- rhombohedral BeCd2S4Zn in No. 160, (11-20) surface, 3.8 Å thick layer: HSE06 hybrid DFT mean distance to the nearest neighbour 2.244 Å, distance between the film's outermost nuclei 2.657 Å, shortest distance between two atoms 2.007 Å
- orthorhombic GeOSe2Sr in No. 19, (100) surface, 7.0 Å thick layer: HSE06 hybrid DFT mean distance to the nearest neighbour 2.117 Å, distance between the film's outermost nuclei 6.878 Å, shortest distance between two atoms 1.705 Å
- tetragonal C2NbTi in No. 123, (110) surface, 8.8 Å thick layer: r2SCAN meta-GGA mean distance to the nearest neighbour 2.132 Å, distance between the film's outermost nuclei 6.708 Å, shortest distance between two atoms 2.046 Å
- Rh5NiAl4 in P4/mmm, (110) surface, 4.2 Å film: r2SCAN meta-GGA mean distance to the nearest neighbour 2.507 Å, distance between the film's outermost nuclei 2.205 Å, shortest distance between two atoms 2.485 Å
- monoclinic Cu2PdSc8 in No. 12, (110) surface, 13.4 Å thick layer: r2SCAN meta-GGA mean distance to the nearest neighbour 2.625 Å, distance between the film's outermost nuclei 12.86 Å, shortest distance between two atoms 2.540 Å
- ScI3 in R-3, sheet, 3 layers: HSE06+D3 mean distance to the nearest neighbour 2.882 Å, height between the outermost atoms 17.40 Å, mean spacing of the layers 7.027 Å
- Au3Ag3In2 in P3m1, (11-20) surface, 5.9 Å film: DFT (PBEsol) mean distance to the nearest neighbour 2.745 Å, distance between the film's outermost nuclei 5.333 Å, shortest distance between two atoms 2.621 Å
- hexagonal Ag2Ti in No. 191, (10-11) surface, 4.5 Å thick layer: r2SCAN meta-GGA mean distance to the nearest neighbour 2.613 Å, distance between the film's outermost nuclei 2.950 Å, shortest distance between two atoms 2.380 Å
- monoclinic ordered Hf0.5Zr0.5Se0.5Te1.5 in No. 8, nanosheet, thickness 1 layer: r2SCAN+D3(BJ) mean distance to the nearest neighbour 2.777 Å, height between the outermost atoms 3.579 Å, lattice constant a 3.938 Å, lattice constant b 6.805 Å
- cubic TaTiW2 in No. 216, (110) surface, 4.5 Å thick layer: r2SCAN meta-GGA mean distance to the nearest neighbour 2.590 Å, distance between the film's outermost nuclei 2.457 Å, shortest distance between two atoms 2.537 Å
- Sb6S4Te5 in C2/m, sheet, 2 layers: HSE06+D3 mean distance to the nearest neighbour 2.743 Å, height between the outermost atoms 17.85 Å, mean spacing of the layers 10.08 Å
- tetragonal BaGaMgSn2 in No. 119, (100) surface, 4.7 Å thick layer: r2SCAN meta-GGA mean distance to the nearest neighbour 2.977 Å, distance between the film's outermost nuclei 3.459 Å, shortest distance between two atoms 2.840 Å
- tetragonal AlGaPt2Sr in No. 119, (100) surface, 4.2 Å thick layer: r2SCAN meta-GGA mean distance to the nearest neighbour 2.575 Å, distance between the film's outermost nuclei 2.127 Å, shortest distance between two atoms 2.418 Å
- WCr in Pm-3m, (110) surface, 4.2 Å film: r2SCAN meta-GGA mean distance to the nearest neighbour 2.438 Å, distance between the film's outermost nuclei 1.990 Å, shortest distance between two atoms 2.438 Å
- orthorhombic Al2Se3 in No. 44, (110) surface, 14.5 Å thick layer: HSE06 hybrid DFT mean distance to the nearest neighbour 2.336 Å, distance between the film's outermost nuclei 13.42 Å, shortest distance between two atoms 2.271 Å
- rhombohedral KScSe2 in No. 166, (11-20) surface, 7.9 Å thick layer: HSE06 hybrid DFT mean distance to the nearest neighbour 2.767 Å, distance between the film's outermost nuclei 6.658 Å, shortest distance between two atoms 2.552 Å